First-principles data

non-polar orthorhombic (Pbcn) HfO2 with Zr on 25% of the cation sites, with the dopants filling adjacent cation planes in turn, normal to the polar phase's a axis (variable-cell relaxation to zero stress, Hf24Zr8O64 supercell) was studied in HSE06 on r²SCAN+rVV10 geometries (remark: not checked against measurements), where its highest filled level relative to the polar Pca21 phase's (aligned at the anions) equals -0.41 eV and its lowest empty level relative to the polar Pca21 phase's (aligned at the anions) equals 0.04 eV.
Within LAK with a full core hole on r²SCAN geometries, an O atom (neighbours Ga at 1.83 Å (which has 5 O), In at 2.11 Å (5 O), In at 2.20 Å (6 O)) in a-InGaZnO4 obtained at a quenching rate of 3 K ps⁻¹ (pristine structure from quench run 1, 1 eV line broadening, absolute energy scale set by the measured peak of ZnO) (remark: such values missed their lab check; a learned potential made the glass) is found to have an onset of the O K-edge absorption (where the cross-section reaches 0.25 Mb) of 531.79 eV, a centroid of the O K-edge absorption (over 528 to 548 eV) of 538.13 eV, a peak energy of the O K-edge absorption (1st of 2 peaks) of 533.5 eV and a peak energy of the O K-edge absorption (2nd of 2 peaks) of 537.4 eV.
One impact of a neutral 5 eV Cl atom on fluorinated monoclinic HfO2(-111), with 18.3 F per nm² (incident along the normal, on a line that passes 1.14 Å from F 1.0 Å above the top and 1.30 Å from Hf 0.5 Å below the top, slab at 0 K) was studied in r²SCAN molecular dynamics (remark: the total energy wasn't well conserved; one trajectory, not a mean), where its greatest recoil energy of any of the slab's O atoms equals 0.20 eV, its greatest recoil energy of any of the slab's Hf atoms equals 0.15 eV and its greatest recoil energy of any of the slab's F atoms equals 1.13 eV.
Within CCSD(T)//PBE0-D3(BJ), the gas-phase reaction [Cu(OEt)]2 → 2 Cu(OEt) (remark: not checked against measurements) is found to have a dissociation enthalpy at 298 K of 251.5 kJ/mol.